r2SCAN predicts that the point defect Ag_Sc in C-type Sc₂O₃ (8a site, CN = 6 (O), d_avg = 2.12 Å) has a Q_Bader(Ag), q = +2 of 1.55 e, a Q_Bader(Ag), q = +1 of 1.38 e, a Q_Bader(Ag), q = -1 of 0.98 e and a Q_Bader(Ag), q = -2 of 0.61 e.
r2SCAN+rVV10 predicts that a top Ag atom (originally bonded to 4 Cl) carrying 2 py (py = pyridine) on AgCl(100) facet (lateral cell area of 1.81 nm²) (remark: a state may be metastable; the whole slab distorted, so it may not be the real surface) has a Bader charge of the Ag atom of 0.58 e, a total Bader charge on the ligands of 0.25 e, a Δz(Ag), outward positive of 2.30 angstrom, a shortest bond distance from the Ag atom to the surface of 2.81 angstrom and a N_b(Ag–surface), remaining of 1.